First-principles data

a-Nb–Hf–O (16.5 at.% Nb, 14.1 at.% Hf and 69.4 at.% O) / r2SCAN+rVV10 (remark: a learned potential made the glass) / average BEC of Hf 5.24 e / average BEC of Nb 5.86 e / average BEC of O -2.45 e